DFT results

| Formula | Symmetry | Case | Theory | Remark | Result |
|---|---|---|---|---|---|
| a C dangling bond (backed by three Si) near the interface of Al2O3 on 4H-SiC(0001) | - | 1.1 Å into the 4H-SiC from interface 2, the C face, (000-1), of 4H-SiC against Al2O3 | TASK | one site in one model; the same calculation in HSE06 failed its lab check | U_eff (q = 0) 1.14 eV |
| splitting of adsorbed CH3CCH into adsorbed CH2CCH and one hydrogen adatom on the nitrogen-terminated (10-11) plane of epsilon-phase TaN | - | - | RPBE//rev-vdW-DF2 | not checked against measurements | energy change of the surface reaction, each species adsorbed on its own -0.74 eV |
| amorphous Si3N4 with 4.3×10¹⁴ cm⁻² NH2 and 4.3×10¹⁴ cm⁻² NH | - | TiBr4 adsorbed, cell footprint 1.16 nm², gas pressure set to 10 Pa | transition-state theory on optB88-vdW//r²SCAN+rVV10 | not checked against measurements; includes a surface proton's move; one patch of a glass that a learned potential made; the slab has a lower form | common logarithm of the fraction of sites occupied by the intact molecule at equilibrium at 250 °C, disregarding reactions 0.0 |
| Al(CH3)2I/Cu(111) adsorption system | - | - | optB88-vdW//rev-vdW-DF2 | the same calculation in rev-vdW-DF2 missed its lab check on binding energies | ΔG_ads (harmonic approximation, 200 °C, 10 Pa) -0.36 eV; ΔG_ads (harmonic approximation, 300 °C, 10 Pa) -0.10 eV; ΔG_ads (harmonic approximation, 400 °C, 10 Pa) 0.15 eV |
| unsupported 6-cation-layer Hf0.5Zr0.5O2 (101) slab cleaved from the tetragonal P42/nmc phase | - | indexed on a 3.6 × 3.6 × 5.2 Å cell, Hf and Zr in alternate planes, bare, doped with 2 N for O and 1 O vacancy per 45 Å² cell, dopants in the outermost cation layer | PBEsol on r²SCAN+rVV10 geometries | not checked against measurements; the doped film is only metastable | ΔE_sol (reactant NH3, product H2O) 2.366 eV per N; doping-induced change in the vacuum level difference (dopant-side surface minus opposite surface) 0.18 eV |
| clean Ru(0001) | - | reaction C5H5* → C5H4* + H* (ligand's decomposition on a metal; following CpH → C5H5* + H), slab model with a 1.01 nm² lateral cell | r²SCAN+rVV10 | - | barrier height 0.91 eV; reverse barrier height Eb,rev 0.59 eV |
| reaction chain-C6* → CCCCC* + C* on Si-terminated PtSi(011) (axes b < a < c) | - | chain-C6: a chain of bare carbon atoms | harmonic transition-state theory on r²SCAN+rVV10//rev-vdW-DF2 | the same calculation in rev-vdW-DF2 missed its lab check on barriers | log10 of the forward rate constant in s⁻¹ at 200 °C -15.2; log10 of the forward rate constant in s⁻¹ at 300 °C -10.4; log10 of the forward rate constant in s⁻¹ at 400 °C -7.1; log10 of the reverse rate coefficient in s⁻¹ per surface site at 300 °C, for unit coverages of the reacting species 3.2 |
| reaction Mo((CH3)3CN)* → Mo(CH3C(CH2)(CH3)N)* + H* on Mo(111) | - | - | rev-vdW-DF2 | this method puts whole depositions too far uphill | energy change of the surface reaction, each species adsorbed on its own -0.09 eV |
| tetragonal (P42/nmc) ZrO2 with Ga on 3.12% of the cation sites and Nb on 3.12% of the cation sites | - | stress-free, one quasi-random Zr30GaNbO64 cell | r²SCAN+rVV10 | - | cell volume normalised by the number of cation sites 33.50 Å^3 |
| gaseous GaMe3(PMe3) | - | name: trimethyl(trimethylphosphine)gallium | PBE0-D3(BJ)//ωB97X-D3(BJ) | not checked against measurements | first vertical ionization energy 8.31 eV; adiabatic ionization energy 7.33 eV |
| amorphous SiO2 surface at a coverage of 4.1 Si-CH3 groups per nm² | - | surface Si atom (bonded to 4 O, and to C of the adsorbate; 3.3 Å below the adsorbate-free surface's top heavy atom) beside intact adsorbed 1,3-dimethylimidazol-2-ylidene, adsorbate coverage of 0.69 per nm² | HSE06 ΔSCF on r²SCAN+rVV10 geometries | its lab check passed, but had no case like this; one small patch, and a learned potential made the glass | binding energy Eb of the silicon 2p3/2 level with respect to the vacuum level of the surface without adsorbates (calibrated to one measured line) 107.74 eV; Si 2p3/2 CLS relative to the substrate component -0.37 eV |
| breaking of the Si-O bond in a cluster model of SiO2, Si(OSiH3)(OH)2-OSiH3, on reaction with H2SO4 in the aqueous phase | - | with 3 extra water molecules treated explicitly, 1 mol L⁻¹ preassembled etchant, via an associative pathway | ωB97M-V/C-PCM//B3LYP-D4 | this method missed its lab check | G(reactant complex) − G(separated reactants) at 25 °C 11.9 kJ/mol; free energy of TS1 with respect to the isolated reactants at 25 °C (Si–O formation with 2 H transfers) 73.9 kJ/mol; G_rel of the intermediate (adduct, 25 °C, separated reactants as reference) 65.0 kJ/mol; Gibbs free energy of TS2 (Si–O bond cleavage) relative to the separated reactants at 25 °C 68.2 kJ/mol; G(product complex) − G(separated reactants) at 25 °C 34.0 kJ/mol |
| gas-phase dissociation Hf(NMe2)2(NEtMe) → Hf(NMe2)2 + NEtMe | - | - | B2GP-PLYP-D3(BJ)//ωB97X-D3(BJ) | not checked against measurements | 0 K bond dissociation energy 3.78 eV |
| the gas-phase reaction CH3NCHC(CH2)OH → CH3NCHCCH + H2O | - | - | PBE0-D3(BJ) | - | magnitude of the imaginary frequency at the transition state 1078 cm^-1; length of the breaking C-H bond in the transition state 1.653 Å; length of the breaking C-O bond in the transition state 1.544 Å; forming O-H bond distance at the TS 1.096 Å |
| a-HfO2 slab with 6.7 surface OH per nm² | - | (cyclopentadienyl)tris(dimethylamido)hafnium adsorbed on a full inhibitor layer of 1,3-dimethylimidazol-2-ylidene (bound by IMe + H* → C5H9N2*; 0.8 per nm²), 1.19 nm² of surface per supercell | r²SCAN+rVV10 | it binds more strongly between the inhibitors; one patch of a glass that a learned potential made | shortest distance from the molecule's N to the surface's H 1.60 Å; shortest distance from the molecule's Hf to the surface's O 2.29 Å; z(Hf, precursor) − z(top heavy atom, undisturbed layer) 2.1 Å; Q_Bader(adsorbate) 0.03 e |
| initially bare InP(110), after adsorbing 0.7 HCl per nm² | - | 1.47 nm² cell | r²SCAN+rVV10 | - | mean QTAIM (Bader) atomic charge of added H bonded to 1 P -0.48 e; mean H-P bond length for added hydrogen bonded to 1 P 1.417 Å |
| NbC | Fm-3m | (111) surface, 15.5 Å slab, relaxed in the 1×1 cell, cut between atomic planes 1.29 Å apart, with C outermost on one side and Nb on the other | DFT-r2SCAN | - | work function Φ (on the side cut with C outermost) 7.23 eV; work function Φ (on the side cut with Nb outermost) 4.50 eV |
| amorphous HfSiO4 | - | reaction Si-O + H2 → Si-H + H-O of one molecule with one Si-O bond, at one 1.62 Å bond picked for a low transition state, with the attacked Si bonded to 4 O, and the leaving O to 1 Si and 2 Hf at angles of 98° and 155° to the bond, with the molecule beside it, before it reacts | r²SCAN+rVV10 | a learned potential made the glass | net Bader charge of the silicon atom under attack 3.22 e; Bader charge on the leaving O atom -1.50 e; QTAIM charge of the molecule's attacking H atom -0.06 e; Bader charge on the transferred H atom 0.05 e |
| the gas-phase ion-pair formation e⁻ + BMe2(SiCl3) → BMe2⁺ + SiCl3⁻ + e⁻ | - | - | PBE0-D3(BJ)//ωB97X-D3(BJ) | not checked against measurements | Eth (thermochemical, 0 K) 6.98 eV |
| polar orthorhombic (Pca21) Hf0.5Zr0.5O2 with Y on 12.5% of the cation sites and compensating vacancies on 3.12% of the O sites | - | stress-free, one quasi-random Hf14Zr14Y4O62 cell, single domain, axis 1 the long one and 3 along the polarization as counted from fluorite | DFT-r2SCAN | not checked against measurements | piezoelectric charge constant d31 1.5 pm/V; piezoelectric charge constant d32 -3.2 pm/V; piezoelectric charge constant d15 3.1 pm/V; piezoelectric charge constant d24 9.8 pm/V |
| elementary step Ir(PF3)3* → Ir(PF3)2* + PF3* on IrAl(110) with mixed Al/Ir termination | - | - | RPBE//rev-vdW-DF2 | this method puts whole depositions too far uphill | energy change of the surface reaction, each species adsorbed on its own -1.05 eV |
| reaction Ir(acac)(CO)2(g) + 3/2 O2(g) → Ir(s) + 7 CO(g) + 7/2 H2(g) | - | acac: acetylacetonate | CCSD(T) with measured sublimation enthalpies | - | ΔrH(298 K) -1.18 eV |
| amorphous mixed oxide of indium, gallium and zinc in the atomic proportions 2:1:1 | - | O atom (bonded to 1 Ga and 2 Zn; to 1 In, 2 Ga and 1 Zn without the defect; 3.10 Å from the defect) at interstitial H (charge +1; as a hydroxyl; nearest metals Zn at 2.4 Å, In at 2.6 Å, Zn at 2.6 Å, Ga at 2.7 Å and In at 2.8 Å) | LAK on r²SCAN geometries | such values missed their lab check; a learned potential made the glass; includes a lasting rearrangement of the glass | oxygen-17 quadrupolar coupling C_Q 4.26 MHz |
| fragmentation pathway [SnCl2]⁺ → SnCl + [Cl]⁺ (gas phase) | - | - | ωB97M-V//ωB97X-D3(BJ) | not checked against measurements | energy change on dissociation at 0 K 6.96 eV |